DFT results

r²SCAN-D4//ωB97X-D3(BJ) run on gas-phase dissociative ionization e⁻ + TaCl5(thf) → TaCl5⁺ + THF + 2 e⁻, thf: tetrahydrofuran (remark: not checked against measurements) finished: thermochemical threshold energy at 0 K = 11.14 eV
B2GP-PLYP-D3(BJ)//ωB97X-D3(BJ) run on gas-phase dissociative electron attachment e⁻ + GeMe(OMe) → GeMe⁻ + OCH3 (remark: not checked against measurements) finished: thermochemical threshold energy at 0 K = 3.17 eV
ωB97M-V//ωB97X-D3(BJ) run on gas-phase DEA reaction RhH(CO)3 + e⁻ → Rh(CO)3⁻ + H (remark: not checked against measurements) finished: thermochemical threshold energy at 0 K = 0.91 eV
CCSD(T)//ωB97X-D3(BJ) run on electron-induced ionization and fragmentation of an isolated Zn(OSiH3) molecule into atomic zinc and a rearranged SiH3O⁺ ion (2 outgoing electrons) (remark: not checked against measurements) finished: thermochemical threshold energy at 0 K = 8.35 eV
PBE0-D3(BJ)//ωB97X-D3(BJ) run on gas-phase dissociative electron attachment e⁻ + RuMe → Ru⁻ + CH3 (remark: not checked against measurements; an atom's spin-orbit lowering may be too small) finished: thermochemical threshold energy at 0 K = 1.45 eV
r²SCAN-D4//ωB97X-D3(BJ) run on gas-phase ion-pair formation e⁻ + TeCl(OMe) → Te(OMe)⁺ + Cl⁻ + e⁻ (remark: not checked against measurements) finished: thermochemical threshold energy at 0 K = 7.43 eV
B2GP-PLYP-D3(BJ)//ωB97X-D3(BJ) run on gas-phase dissociative ionization e⁻ + Mo(EtCp)(CO)2 → Mo(EtCp)(CO) + CO⁺ + 2 e⁻ (remark: not checked against measurements; spin-contaminated) finished: thermochemical threshold energy at 0 K = 16.23 eV
CCSD(T)//ωB97X-D3(BJ) run on electron-impact cracking of TaH2Cl3 gas to TaH2Cl2⁺ + Cl + 2e⁻ (remark: not checked against measurements) finished: thermochemical threshold energy at 0 K = 11.86 eV
B2GP-PLYP-D3(BJ)//ωB97X-D3(BJ) run on appearance of Br⁺ from gaseous CrOBr3 under electron impact (co-products: CrOBr2 + 2 e⁻) (remark: not checked against measurements; spin-contaminated) finished: thermochemical threshold energy at 0 K = 13.17 eV
ωB97M-V//ωB97X-D3(BJ) run on gas-phase DEA reaction SbBr3 + e⁻ → SbBr2⁻ + Br (remark: not checked against measurements; a ground state's spin is unsure) finished: thermochemical threshold energy at 0 K = 0.68 eV
B2GP-PLYP-D3(BJ)//ωB97X-D3(BJ) run on the gas-phase ion-pair formation e⁻ + YBr → Y⁺ + Br⁻ + e⁻ (remark: not checked against measurements; a ground state's spin is unsure) finished: thermochemical threshold energy at 0 K = 7.55 eV
PBE0-D3(BJ)//ωB97X-D3(BJ) run on electron-impact cracking of AsO2Cl gas to AsOCl⁺ + O + 2e⁻ (remark: not checked against measurements) finished: thermochemical threshold energy at 0 K = 13.34 eV
CCSD(T)//ωB97X-D3(BJ) run on the gas-phase dissociative ionization e⁻ + AlCl2(SH) → AlCl2 + SH⁺ + 2 e⁻ (remark: not checked against measurements) finished: thermochemical threshold energy at 0 K = 14.35 eV
ωB97M-V//ωB97X-D3(BJ) run on the gas-phase dissociative electron attachment e⁻ + ZrCp(NMe2)3 → ZrCp(NMe2)2⁻ + NMe2 (remark: not checked against measurements; a ground state's spin is unsure) finished: thermochemical threshold energy at 0 K = 3.55 eV
r²SCAN-D4//ωB97X-D3(BJ) run on gas-phase ion-pair formation e⁻ + PMe → P⁻ + CH3⁺ + e⁻ (remark: not checked against measurements) finished: thermochemical threshold energy at 0 K = 12.06 eV
PBE0-D3(BJ)//ωB97X-D3(BJ) run on gas-phase ion-pair formation e⁻ + BHMe → BH⁻ + CH3⁺ + e⁻ (remark: not checked against measurements) finished: thermochemical threshold energy at 0 K = 13.50 eV
PBE0-D3(BJ)//ωB97X-D3(BJ) run on electron-impact cracking of MoBr2(CO)3 gas to MoBr(CO)3⁺ + Br + 2e⁻ (remark: not checked against measurements; a ground state's spin is unsure) finished: thermochemical threshold energy at 0 K = 10.94 eV
B2GP-PLYP-D3(BJ)//ωB97X-D3(BJ) run on the gas-phase dissociative ionization e⁻ + InCl(AsH3) → In(AsH3)⁺ + Cl + 2 e⁻ (remark: not checked against measurements) finished: thermochemical threshold energy at 0 K = 9.66 eV
B2GP-PLYP-D3(BJ)//ωB97X-D3(BJ) run on gas-phase DEA reaction PH2(SiH3) + e⁻ → PH(SiH3)⁻ + H (remark: not checked against measurements) finished: thermochemical threshold energy at 0 K = 1.62 eV
r²SCAN-D4//ωB97X-D3(BJ) run on the gas-phase dissociative ionization e⁻ + PCl2(OiPr) → PCl(OiPr)⁺ + Cl + 2 e⁻ (remark: not checked against measurements) finished: thermochemical threshold energy at 0 K = 10.82 eV
r²SCAN-D4//ωB97X-D3(BJ) run on dissociative electron attachment to gas-phase SeO2Cl yielding O⁻ and SeOCl (remark: not checked against measurements) finished: thermochemical threshold energy at 0 K = 1.16 eV
PBE0-D3(BJ)//ωB97X-D3(BJ) run on gas-phase ion-pair formation e⁻ + ZrCl2(NEt2) → ZrCl(NEt2)⁺ (rearranged) + Cl⁻ + e⁻ (remark: not checked against measurements) finished: thermochemical threshold energy at 0 K = 7.58 eV
PBE0-D3(BJ)//ωB97X-D3(BJ) run on gas-phase DEA reaction BFI + e⁻ → BI⁻ + F (remark: not checked against measurements) finished: thermochemical threshold energy at 0 K = 5.07 eV
PBE0-D3(BJ)//ωB97X-D3(BJ) run on IrBr(CO)⁻ formation through loss of neutral CO in DEA to gaseous IrBr(CO)2 (remark: not checked against measurements) finished: thermochemical threshold energy at 0 K = -0.52 eV